First-principles data

CsCu$_2$F$_5$ (space group C2/c) / DFT-r2SCAN / magnetic moment: 0.00 Bohr magnetons per atom